C6H6 adsorbed on clean Cu(111) surface (0.88 nm² supercell) was studied in optB88-vdW//r²SCAN+rVV10 (remark: not checked against measurements), where its molecular E_ads, negative for exothermic adsorption equals -0.63 eV. Within HSE06-D3(BJ)//r²SCAN+rVV10, HfCl4 adsorbed on a full inhibitor layer of aniline (bound by aniline + OH* → C6H6N* + H2O; 4.2 per nm²) on OH-covered Cu2O(100) (5.6 bridging OH per nm²), a model for native Cu oxide (1.43 nm² supercell) (remark: not checked against measurements; the adsorbed precursor has a lower state, perhaps behind a barrier) is found to have a molecular E_ads, negative for exothermic adsorption of -0.55 eV. Methoxo(methyl)bis(methylcyclopentadienyl)hafnium adsorbed on a full inhibitor layer of bis(dimethylamino)dimethylsilane (bound by SiMe2(NMe2)2 + H* → SiC4H12N* + C2H7N; 2.1 per nm²) on amorphous SiO2 with 4.1×10¹⁴ OH/cm² (1.45 nm² supercell) was studied in optB88-vdW//r²SCAN+rVV10 (remark: not checked against measurements; one patch of a glass that a learned potential made; the slab has a lower form), where its molecular E_ads, negative for exothermic adsorption equals -1.28 eV. Tetrakis(tert-butoxo)hafnium adsorbed on a full inhibitor layer of trimethoxy(propyl)silane (bound by Si(nPr)(OMe)3 + H* → SiC5H13O2* + CH4O; 2.5 per nm²), less one molecule per cell, on amorphous HfO2 with 6.7 OH per nm² (1.19 nm² cell) was studied in optB88-vdW//r²SCAN+rVV10 (remark: not checked against measurements; crowded by its periodic images; one patch of a glass that a learned potential made), where its molecular E_ads, negative for exothermic adsorption equals -1.58 eV. FC6H4NH2 adsorbed on amorphous Si3N4 with 4.3 NH2 and 4.3 NH per nm² (1.16 nm² cell) was studied in rev-vdW-DF2//r²SCAN+rVV10 (remark: not checked against measurements; one patch of a glass that a learned potential made; the reference surface relaxed to a lower form; the slab has a lower form), where its molecular E_ads, negative for exothermic adsorption equals -0.84 eV. MoCl5 adsorbed on bare noncrystalline Al2O3 (1.11 nm² supercell) was studied in HSE06-D3(BJ)//r²SCAN+rVV10 (remark: not checked against measurements; one patch of a glass that a learned potential made; the adsorbed molecule has a nearly broken bond), where its molecular E_ads, negative for exothermic adsorption equals -3.01 eV. Within rev-vdW-DF2//r²SCAN+rVV10, tetrakis(dimethylamido)hafnium adsorbed on a full inhibitor layer of ethanol (bound by EtOH + OH* → C2H5O* + H2O; 3.4 per nm²), less one molecule per cell, on amorphous MoO3 with 4.1 OH per nm² (a model of molybdenum's native oxide) (1.46 nm² cell) (remark: not checked against measurements; a structure isn't fully relaxed; its electronic state is in doubt; one patch of a glass that a learned potential made) is found to have a molecular E_ads, negative for exothermic adsorption of -1.79 eV. Within rev-vdW-DF2//r²SCAN+rVV10, MoCl5 adsorbed on a full inhibitor layer of methanesulfonic acid (bound by MeSO3H → CH3SO3* + ½ H2; 5.9 per nm²) on bare Mo(110) (1.54 nm² cell) (remark: not checked against measurements; the adsorbed precursor is ionized, so this holds only at about one per cell) is found to have a molecular E_ads, negative for exothermic adsorption of -1.18 eV. (2,4-dimethylpentadienyl)(ethylcyclopentadienyl)ruthenium adsorbed on a full inhibitor layer of 3-hexyne (bound by hexyne → C6H9* + ½ H2; 3.2 per nm²) on bare Ru(0001) (1.57 nm² cell) was studied in optB88-vdW//r²SCAN+rVV10 (remark: not checked against measurements), where its molecular E_ads, negative for exothermic adsorption equals -0.88 eV. H2 adsorbed on clean W(110) surface (1.13 nm² supercell) was studied in r²SCAN+rVV10 (remark: the adsorbed molecule has a nearly broken bond), where its molecular E_ads, negative for exothermic adsorption equals -0.57 eV. Tetrakis(dimethylamido)hafnium adsorbed on AlN(0001), with NH2 on three in four of the top Al atoms and NH3 on the rest (1.00 nm² cell) was studied in rev-vdW-DF2//r²SCAN+rVV10 (remark: not checked against measurements; the polar slab has an unscreened field), where its molecular E_ads, negative for exothermic adsorption equals -0.64 eV. Within rev-vdW-DF2//r²SCAN+rVV10, Mo(C6H6)2 adsorbed on bare Pt(111) (1.07 nm² cell) (remark: this method missed its lab check on desorption; crowded by its periodic images; its electronic state is in doubt; the adsorbed molecule has a nearly broken bond) is found to have a molecular E_ads, negative for exothermic adsorption of -2.91 eV. Butanethiol adsorbed on hydroxylated (0001) surface of wurtzite ZnO with 5.6 bridging OH groups per nm² (1.08 nm² supercell) was studied in ωB97M-V//r²SCAN+rVV10 (remark: not checked against measurements; includes a rearrangement of the surface; the polar slab has an unscreened field), where its molecular E_ads, negative for exothermic adsorption equals -0.86 eV. Bis(ethylcyclopentadienyl)ruthenium adsorbed on a full inhibitor layer of acetic acid (bound by AcOH → C2H3O2* + ½ H2; 5.6 per nm²) on TiN(100) (clean surface) (1.78 nm² supercell) was studied in rev-vdW-DF2//r²SCAN+rVV10 (remark: not checked against measurements), where its molecular E_ads, negative for exothermic adsorption equals -0.48 eV. Within r²SCAN+rVV10, H2 adsorbed on amorphous TiO2 with 4.1 OH per nm² plus the O-MoOF3* groups left by O-H* + MoOF4 → O-MoOF3* + HF (1.46 nm² supercell) (remark: not checked against measurements; one patch of a glass that a learned potential made; the reference surface relaxed to a lower form) is found to have a molecular E_ads, negative for exothermic adsorption of -0.15 eV. Within rev-vdW-DF2//r²SCAN+rVV10, SiH4 adsorbed on Si(100)-(2×1), with one Cl on each dimer atom (1.18 nm² cell) (remark: not checked against measurements) is found to have a molecular E_ads, negative for exothermic adsorption of -0.13 eV. Within ωB97M-V//r²SCAN+rVV10, tetrakis(dimethylamido)hafnium adsorbed on hydroxylated ZrO2(-111) in the monoclinic phase, with 4.5 bridging OH/nm² (1.33 nm² supercell) (remark: not checked against measurements; includes a rearrangement of the surface) is found to have a molecular E_ads, negative for exothermic adsorption of -3.26 eV. Within rev-vdW-DF2//r²SCAN+rVV10, tetrakis(dimethylamido)hafnium adsorbed on a full inhibitor layer of bis(dimethylamino)dimethylsilane (bound by SiMe2(NMe2)2 → SiC6H17N2* + ½ H2; 0.7 per nm²) on bare Co(0001) (1.47 nm² cell) (remark: not checked against measurements; the inhibitors move aside, over an unknown barrier) is found to have a molecular E_ads, negative for exothermic adsorption of -1.61 eV.